- Cs3NaTe4 (Immm), -0.8% uniaxial strain along [001]: r²SCAN strain energy 0.235 meV/atom, uniaxial stress (tension positive) -0.176 GPa